Calculated properties

single Au atom adsorbed on W(110) at a biaxial strain of −3% by r²SCAN+rVV10 (remark: this method missed its lab check on metal adatoms) → adsorption energy referenced to the isolated gas-phase atom (negative if bound) -4.114 eV